First-principles data

orthorhombic Tl₄Os₇ThPr₂₂ in Cmc2₁ was studied in r²SCAN, where its density equals 9.05 g/cm³, its energy above competing phases equals 21 meV/atom and its states at Fermi level equals 0.90 per eV per atom.
Within r2SCAN+rVV10, hexagonal Mo₂Ga₃Se₇ in P-6 is found to have an energy of formation of -0.7 eV per atom.
triclinic V₂OF₉ in P-1 was studied in r2SCAN+U+rVV10, where its density equals 3.15 g/cm³ and its energy above competing phases equals 51 meV/atom.
orthorhombic ZrSc₃C₃O in Pmmm was studied in r2SCAN with the coupling to phonons, where its Sommerfeld coefficient γ in r2SCAN, with any correction for spin-orbit coupling equals 8.10 mJ/(mol K²).